First-principles data

Q: What does r²SCAN+rVV10 give for monoclinic K1 Sb2 in No. 12?
A: The number of electrons in occupied 3p states per K atom is 6.0, the occupied K 3p band center relative to the valence band maximum is -15.06 eV, the number of electrons in occupied 5s states per Sb atom is 1.8, the occupied Sb 5s band center relative to the valence band maximum is -9.17 eV, the number of electrons in occupied 5p states per Sb atom is 3.5 and the occupied Sb 5p band center relative to the valence band maximum is -2.59 eV.

Q: What does DFT (r2SCAN) give for monoclinic La1 Mg11 Rh1 in No. 12?
A: The Bader partial charge averaged over La sites is 1.10 e and the Bader partial charge averaged over Rh sites is -6.65 e.